compound & space group & system & method & remark & result & observed \\
\hline
rhombohedral Hf$_{2}$Ti$_{2}$CN$_{3}$ & R3m & neutral hafnium-on-titanium antisite (next to 6 N), calculated in a cell of 32 atoms & DFT (PBEsol) & - & electronic DOS in a window of about ±0.4 eV centered on the Fermi energy 0.314 states/eV per atom & - \\
tetragonal Pt$_{4}$Cu & I4/m & (100) facet, film 9.1 angstroms in thickness & hybrid DFT (HSE06) & - & calculated band-gap energy 0.0 eV & - \\
orthorhombic BaHg$_{2}$ & Imma & - & HSEsol & - & electronic DOS in a window of about ±0.4 eV centered on the Fermi energy 0.597 states/eV per atom & - \\
hexagonal Y$_{6}$FeSb$_{2}$ & P$\bar{6}$2m & - & DFT (PBEsol) & - & electronic DOS in a window of about ±0.4 eV centered on the Fermi energy 1.060 states/eV per atom; electron spin polarization in an energy window around E$_{F}$ 4.35 %; largest local spin magnetic moment μ$_{spin}$ 1.242 μ_B & - \\
triclinic Ir$_{3}$Zn$_{7}$ & P$\bar{1}$ & mercury replacing zinc (site 4 of 4), substitution level 1/21 & DFT (r2SCAN) & - & unit-cell parameter a 3.889 Å; b lattice parameter 5.308 Å; lattice constant c 7.148 Å; ⟨d$_{NN}$⟩ (dopant site, 12-fold coordination) 2.760 Å; volume change per atom 1.700 % & - \\
orthorhombic BeZnSe$_{2}$ & Pmc2$_{1}$ & - & hybrid DFT (HSE06) & - & mean atomic volume 20 Å³/atom & - \\
TiNiSi-type LaPdSn & - & (001) facet, film 15.8 angstroms in thickness & optB88-vdW & - & electronic DOS in a window of about ±0.2 eV centered on the Fermi energy 0.714 states/eV per atom & - \\
SrBiAs & Cmcm & (001) surface, 6.5 Å film & SG4 & doubtful & electronic DOS in a window of about ±0.2 eV centered on the Fermi energy 0.730 states/eV per atom & - \\
tetragonal TiGaAl & I4$_{1}$/amd & - & AM05 & - & electronic DOS in a window of about ±0.4 eV centered on the Fermi energy 0.453 states/eV per atom & - \\
rhombohedral Ca$_{2}$AsI & R$\bar{3}$m & (11$\bar{2}$0) facet, film 8.7 angstroms in thickness & DFT (PBEsol) & - & calculated lowest direct band-gap energy E$_{dir}$ 1.389 eV & - \\
monoclinic Sc$_{5}$ZrRu$_{6}$ & C2/m & titanium replacing scandium (site 3 of 3), substitution level 1/10 & DFT (PBEsol) & - & substitutional energy -0.5 eV & - \\
Hg3Zn2Se2Te3 & Cm & neutral Hg-on-Zn antisite (next to 2 Se and 2 Te), 30-atom cell, from the pure elements & vdW-DF-cx & doubtful: it includes the strain energy of another functional's geometry & E$_{form}$ 0.5 eV & - \\
cubic SnCoGe & F$\bar{4}$3m & (110) facet, film 10.4 angstroms in thickness & optB88-vdW & doubtful: the k-mesh, or the interpolation on it, may be too coarse & electronic DOS in a window of about ±0.2 eV centered on the Fermi energy 0.734 states/eV per atom & - \\
Y2CuAl3 & Cm & (010) surface, 6.6 Å film & r2SCAN+SOC & - & surface energy σ 1.4 J/m2 & - \\
tetragonal TaNbMo$_{2}$ & P4/mmm & hafnium replacing tantalum, substitution level 1/8 & hybrid DFT (HSE06) & - & electronic DOS in a window of about ±0.4 eV centered on the Fermi energy 0.638 states/eV per atom & - \\
monoclinic Ta$_{4}$GeS$_{7}$ & Cm & two dopants in close proximity & r2SCAN+rVV10 & - & electronic DOS in a window of about ±0.4 eV centered on the Fermi energy 0.524 states/eV per atom; pairwise interaction energy ΔE$_{int}$ (positive = repulsive) -1.710 eV & - \\
orthorhombic MgZnSn & Cmc2$_{1}$ & cobalt replacing zinc, substitution level 1/8 & r2SCAN+rVV10 & - & electronic DOS in a window of about ±0.4 eV centered on the Fermi energy 0.276 states/eV per atom & - \\
D03 Ta$_{3}$W & Fm$\bar{3}$m & (110) facet, film 4.6 angstroms in thickness & HSE12 & - & electronic DOS in a window of about ±0.2 eV centered on the Fermi energy 0.904 states/eV per atom & - \\
BeZn$_{2}$Te$_{3}$ & - & (100)-oriented film, roughly 8 Å in thickness, a {110} face of the cubic parent, outermost tellurium substituted with sulfur & PBEsol+D3 & - & calculated band-gap energy 1.5 eV & - \\
Sn2Ge4SeTe5 & Pm & neutral Te-on-Ge antisite (next to 1 Se and 5 Te), 48-atom cell & SCAN+rVV10 & - & calculated energy gap between occupied and unoccupied states 0.000 eV & - \\
8H-CdI2 & P3m1 & Te substituting for I (site 2 of 8), 1 in 24 & HSE06+D3(BJ) & - & calculated largest E$_{g}$ near the Fermi energy 1.710 eV; calculated energy gap between occupied and unoccupied states 0.846 eV; net spin magnetic moment per cell 1 μ_B; largest local spin magnetic moment μ$_{spin}$ 0.491 μ_B & undoped CdI2 (phase not stated): band gap = 3.48 eV \\
monoclinic Ti$_{6}$N$_{5}$ & C2/m & neutral nitrogen monovacancy (site 2 of 3), calculated in a cell of 33 atoms & DFT (r2SCAN) & - & average outward relaxation of the first-neighbor shell around the defect 0.056 Å; largest host-atom relaxation distance 0.064 Å & - \\
tetragonal BaNi$_{4}$Au$_{8}$ & I4/mmm & neutral boron in an interstitial position, calculated in a cell of 26 atoms & DFT (r2SCAN) & - & electronic DOS in a window of about ±0.4 eV centered on the Fermi energy 0.662 states/eV per atom & - \\
orthorhombic SrMg$_{5}$In$_{6}$ & Cmmm & - & DFT (PBEsol) & - & lowest zone-centre optic mode frequency (negative when imaginary) 42.05 cm⁻¹ & - \\